Computed values

Q: What does PBEsol ΔSCF on r2SCAN+rVV10 geometries give for a surface Ga atom (bonded to 3 N, and to O of the adsorbate; level with the adsorbate-free surface's top heavy atom; Ga-N 1.85 to 1.96 Å, Ga-adsorbate O 1.90 Å) beside reacted acetylacetone (enol) (split into C5H7O2 (on Ga) and H (on N)) on clean GaN(101̄0) slab (surface concentration Γ = 1.01 nm⁻²) (remark: its lab check passed, but had no case like this; other products may be lower)?
A: The core-level Ga 2p3/2 binding-energy shift (relative to the substrate's own line) is 0.14 eV.

Task: estimate the HSE06 ΔSCF on r2SCAN+rVV10 geometries result for a surface Ga atom (bonded to H and 3 O; 1.8 Å below the adsorbate-free surface's top heavy atom) beside reacted SiH4 (split into SiH3 (on O) and H (on Ga)) on bare amorphous InGaZnO4 (coverage 0.86 per nm²) (remark: its lab check passed, but had no case like this; one small patch, and a learned potential made the glass; other products may be lower).
Answer: core-level Ga 2p3/2 binding-energy shift (relative to the substrate's own line) -0.06 eV

Task: estimate the HSE06 ΔSCF on r2SCAN+rVV10 geometries result for a surface Ga atom (bonded to 4 As; 1.6 Å below the surface's top heavy atom; one of 8 alike) of GaAs(100)-(2×2), ending in As dimers with one H each (remark: its lab check passed, but had no case like this).
Answer: core-level Ga 2p3/2 binding-energy shift (relative to the substrate's own line) 0.09 eV

Q: What does PBEsol ΔSCF on r2SCAN+rVV10 geometries give for a surface Ga atom (bonded to 5 O, and to N of the adsorbate; 1.7 Å below the adsorbate-free surface's top heavy atom) beside the adsorbed product of the step O-H* + Hf(NMe2)4 → O-Hf(NMe2)3* + HNMe2 on hydroxylated (010) face of beta-Ga₂O₃ bearing 5.8 terminal and 5.8 bridging OH groups per square nanometer (surface concentration Γ = 0.73 nm⁻²) (remark: its lab check passed, but had no case like this; the product may have lower forms)?
A: The core-level Ga 2p3/2 binding-energy shift (relative to the substrate's own line) is -0.41 eV.

Q: What does r2SCAN ΔSCF on r2SCAN+rVV10 geometries give for a Ga atom (bonded to 3 C, and to N of the surface) of intact adsorbed GaMe3 on amorphous Si3N4 with 4.3 NH2 and 4.3 NH per nm² (coverage 0.86 per nm²) (remark: not checked against measurements; one small patch, and a learned potential made the glass; the surface is metastable, as it has a lower form)?
A: The core-level Ga 2p3/2 binding-energy shift (relative to Ga bonded to 3 C in gaseous GaMe3) is -2.92 eV, the initial-state part of the Ga 2p3/2 shift (relative to Ga bonded to 3 C in gaseous GaMe3) is -1.66 eV and the final-state (screening) part of the Ga 2p3/2 shift (relative to Ga bonded to 3 C in gaseous GaMe3) is -1.26 eV.

Q: What does HSE06 ΔSCF on r2SCAN+rVV10 geometries give for a Ga atom (bonded to 3 F, and to O of the surface) of intact adsorbed GaF3 on hydroxylated α-Al2O3(0001), with 15.3 bridging OH per nm² (coverage 0.73 per nm²) (remark: not checked against measurements)?
A: The core-level Ga 2p3/2 binding-energy shift (relative to Ga bonded to 3 F in gaseous GaF3) is -4.03 eV.

Task: estimate the HSE06 ΔSCF on r2SCAN+rVV10 geometries result for a Ga atom (in C2H6Ga; bonded to 2 C, and to Si of the surface) of reacted GaMe3 (split into C2H6Ga (on Si) and CH3 (on Si)) on bare Si(100), with buckled dimers (p(2×2)) (coverage 0.85 per nm²) (remark: not checked against measurements; other products may be lower).
Answer: core-level Ga 2p3/2 binding-energy shift (relative to Ga bonded to 3 C in gaseous GaMe3) -1.02 eV